DFT results

CH$_2$C(O)O adsorbed on the Cu(111) surface by optB88-vdW//rev-vdW-DF2 (remark: the same calculation in rev-vdW-DF2 missed its lab check) → formation energy referenced to gas-phase CH$_4$, H$_2$O and H$_2$ 2.95 eV
an O vacancy near the interface of SiO2 on Si(001) (model 3), 2.7 Å into the amorphous SiO2 from interface 1, at a site bonded to 2 Si, Fermi level at the VBM of Si, against O2 molecules by HISS (remark: one site in one model; not checked against measurements) → defect formation energy in charge state +1 9.05 eV, defect formation energy in charge state 0 5.89 eV